DFT results

BiRe2O6 [C2/c], relaxed using the r2SCAN functional, b the shortest axis and a the longest by LAK + Boltzmann transport with a constant relaxation time (remark: the same calculation in r2SCAN missed its lab check on Hall coefficients for a constant mean free path; so anisotropic that a polycrystal's value can lie far from the mean) -> 295 K ordinary Hall coeff. (low field, avg. over directions, − for electrons, + for holes) -5.80 ×10⁻¹⁰ m³/C
YCuPb [P63mc], r²SCAN geometry by r2SCAN + SOC + Boltzmann transport with a constant relaxation time (remark: the same calculation in r2SCAN missed its lab check on Hall coefficients for a constant mean free path; the mean Hall coefficient's sign depends on the scattering that is assumed; so anisotropic that a polycrystal's value can lie far from the mean) -> 295 K ordinary Hall coeff. (low field, B along a, − for electrons, + for holes) 26.7 ×10⁻¹⁰ m³/C, 295 K low-field ordinary Hall coefficient (B along c, electrons negative, holes positive) 61.4 ×10⁻¹⁰ m³/C, 295 K ordinary Hall coeff. (low field, avg. over directions, − for electrons, + for holes) 38.3 ×10⁻¹⁰ m³/C
Lu3BC3 [Cmcm], r²SCAN geometry, a < b < c setting by r2SCAN + Boltzmann transport with a constant relaxation time (remark: this method missed its lab check on Hall coefficients for a constant mean free path) -> 295 K ordinary Hall coeff. (low field, B along a, − for electrons, + for holes) -17.0 ×10⁻¹⁰ m³/C, ordinary low-field Hall coefficient RH for B ∥ b at 295 K (negative for electrons) -13.6 ×10⁻¹⁰ m³/C, 295 K low-field ordinary Hall coefficient (B along c, electrons negative, holes positive) 28.8 ×10⁻¹⁰ m³/C, 295 K ordinary Hall coeff. (low field, avg. over directions, − for electrons, + for holes) -0.631 ×10⁻¹⁰ m³/C
Ba2Mg3Si4 [C2/m], r2SCAN-optimized geometry with lattice parameters b < a < c by LAK + Boltzmann transport with a constant mean free path (remark: the same calculation in r2SCAN missed its lab check; a component's sign depends on the scattering that is assumed) -> 295 K ordinary Hall coeff. (low field, avg. over directions, − for electrons, + for holes) 9.48 ×10⁻¹⁰ m³/C